Computed values

* Sc3Fe8Ga [#160]: OFR2 density of states N(E) averaged over approximately E_F ± 0.4 eV 0.749 states/eV per atom, spin polarization near E_F -10.01 %, maximum spin magnetic moment on a single atom 1.851 μ_B
* FeCo6P4 [#187], neutral vacancy on the phosphorus sublattice (6-fold site), simulation box of 33 atoms: GGA-PBEsol (remark: not the ground state) density of states N(E) averaged over approximately E_F ± 0.4 eV 0.793 states/eV per atom, spin polarization near E_F -33.95 %, total spin magnetic moment of the cell 11.37 μ_B, maximum spin magnetic moment on a single atom 2.804 μ_B
* eta-Ti4Cu2O: TM density of states N(E) averaged over approximately E_F ± 0.4 eV 0.841 states/eV per atom, spin polarization near E_F -12.01 %, maximum spin magnetic moment on a single atom 0.319 μ_B
* NiZn2Al6 [P31m]: r²SCAN density of states N(E) averaged over approximately E_F ± 0.4 eV 0.284 states/eV per atom
* Ti4NbAl5 [Cm], Cd substituting for Al (next to 6 Al, 2 Nb and 4 Ti), 1 in 15: HISS density of states N(E) averaged over approximately E_F ± 0.4 eV 0.487 states/eV per atom
* Ba6IrPtAu2 [R3], Hg substituting for Au (site 2 of 2), 25% Hg: LDA density of states N(E) averaged over approximately E_F ± 0.4 eV 0.676 states/eV per atom
* U3Ga5 [Cmmm], Ge substituting for Ga (site 2 of 3), 5% Ge: PBEsol+SOC density of states N(E) averaged over approximately E_F ± 0.4 eV 1.550 states/eV per atom
* D019 Ni3Sn, substitutional gallium on the tin site, 1/6 substitution: TM density of states N(E) averaged over approximately E_F ± 0.4 eV 0.895 states/eV per atom
* Ti3Ir2NiInAl2 [#38], neutral nickel-on-iridium antisite, simulation box of 27 atoms: r2SCAN+rVV10 density of states N(E) averaged over approximately E_F ± 0.4 eV 0.435 states/eV per atom
* In (indium metal) [#213]: HSE06 density of states N(E) averaged over approximately E_F ± 0.4 eV 0.375 states/eV per atom
* anti-CdI2-type dititanium monoxide [#164], substitutional nitrogen on the oxygen site, 1/9 substitution: vdW-DF3-opt2 density of states N(E) averaged over approximately E_F ± 0.4 eV 0.452 states/eV per atom
* SrGa6 [#123], substitutional silicon on the gallium site (3-fold site), 1/24 substitution: HSE06 density of states N(E) averaged over approximately E_F ± 0.4 eV 0.243 states/eV per atom
* La2Pt4InSi3 [#115], neutral indium-on-platinum antisite (site 2 of 3), simulation box of 30 atoms: GGA-PBEsol density of states N(E) averaged over approximately E_F ± 0.4 eV 0.492 states/eV per atom
* MnRhCoZn [#216], neutral cobalt-on-zinc antisite, simulation box of 32 atoms: r2SCAN+rVV10 density of states N(E) averaged over approximately E_F ± 0.4 eV 0.903 states/eV per atom, spin polarization near E_F -26.27 %, total spin magnetic moment of the cell 44.65 μ_B, maximum spin magnetic moment on a single atom 3.697 μ_B
* Pd3Al [#140], substitutional lead on the aluminum site, 1/8 substitution: r2SCAN+SOC density of states N(E) averaged over approximately E_F ± 0.4 eV 0.510 states/eV per atom
* Ca2Ni2Zn [#71], neutral calcium-on-zinc antisite, simulation box of 40 atoms: r²SCAN density of states N(E) averaged over approximately E_F ± 0.4 eV 0.496 states/eV per atom
* BaSi2 [P6/mmm], neutral S interstitial, 36-atom cell: r²SCAN density of states N(E) averaged over approximately E_F ± 0.4 eV 0.499 states/eV per atom
* orthorhombic SrCuO2, substitutional tungsten on the copper site, 1/8 substitution: GGA-PBEsol density of states N(E) averaged over approximately E_F ± 0.4 eV 0.198 states/eV per atom
* LaRhAl11 [#2]: r2SCAN+rVV10 density of states N(E) averaged over approximately E_F ± 0.4 eV 0.382 states/eV per atom
* HfZrPd2Cu2Al2 [P-4m2], Zn substituting for Al (site 1 of 2), 1 in 8: r²SCAN density of states N(E) averaged over approximately E_F ± 0.4 eV 0.421 states/eV per atom
* Au3Cu [Pm-3m], Hf substituting for Au, 1 in 24: HSE06 density of states N(E) averaged over approximately E_F ± 0.4 eV 0.280 states/eV per atom
* PtNiCuAl3 [#156], neutral vacancy on the aluminum sublattice (next to 6 Al, 3 Cu, 2 Ni and 3 Pt), simulation box of 36 atoms: GGA-PBEsol density of states N(E) averaged over approximately E_F ± 0.4 eV 0.257 states/eV per atom
* CaIn2Ge2 [#164]: WC density of states N(E) averaged over approximately E_F ± 0.4 eV 0.153 states/eV per atom
* WFePd6 [#123], substitutional nickel on the iron site, 1/4 substitution: r2SCAN+rVV10 density of states N(E) averaged over approximately E_F ± 0.4 eV 0.649 states/eV per atom, spin polarization near E_F -33.45 %, total spin magnetic moment of the cell 14.85 μ_B, maximum spin magnetic moment on a single atom 3.615 μ_B